{"compound": "Sc8P3Te3S", "space_group": "R-3m", "method": "r2SCAN+rVV10", "DOS within ~0.4 eV of E_F [states/eV per atom]": 0.481}
{"compound": "IrScY", "space_group": "P31m", "system": "Hf_Y center, 1/9 substitution", "method": "r2SCAN+SOC", "DOS within ~0.4 eV of E_F [states/eV per atom]": 0.875}
{"compound": "NiSbTe", "space_group": "P2_13", "method": "r2SCAN+rVV10", "DOS within ~0.4 eV of E_F [states/eV per atom]": 0.474}
{"compound": "MgHf2C", "space_group": "R-3m", "system": "Si substituting for C, 1 in 13", "method": "LDA", "DOS within ~0.4 eV of E_F [states/eV per atom]": 0.491}
{"compound": "TiAg2", "space_group": "P6/mmm", "system": "Cd substituting for Ag, 1 in 18", "method": "vdW-DF2", "DOS within ~0.4 eV of E_F [states/eV per atom]": 0.830}
{"compound": "SnNb14Ta", "space_group": "P4/mmm", "method": "r2SCAN+SOC", "DOS within ~0.4 eV of E_F [states/eV per atom]": 1.095}
{"compound": "Al3CuRh4", "space_group": "Pmmm", "method": "LDA", "DOS within ~0.4 eV of E_F [states/eV per atom]": 0.410}
{"compound": "La5BaSb6", "space_group": "C2/m", "method": "BLYP", "DOS within ~0.4 eV of E_F [states/eV per atom]": 0.563}
{"compound": "GaPt10Ir2Mn3", "space_group": "Pmm2", "system": "near pair", "method": "r2SCAN+rVV10", "DOS within ~0.4 eV of E_F [states/eV per atom]": 0.664, "spin polarisation in the vicinity of the Fermi level [%]": 19.75, "total magnetization of the cell [μB]": 12.8, "largest on-site spin moment [μB]": 4.122}
{"compound": "Al2IrRu3Ti2", "space_group": "P4/mmm", "method": "optB86b-vdW", "DOS within ~0.4 eV of E_F [states/eV per atom]": 0.349}
{"compound": "AlB2-type titanium diboride", "space_group": "P6/mmm", "system": "In_Ti center, 1/8 substitution", "method": "HSE", "DOS within ~0.4 eV of E_F [states/eV per atom]": 0.114}
{"compound": "AlMg2Ca3", "space_group": "P2/m", "system": "neutral V_Mg center (next to 8 Ca and 6 Mg), supercell of 48 atoms", "method": "r²SCAN", "DOS within ~0.4 eV of E_F [states/eV per atom]": 0.654}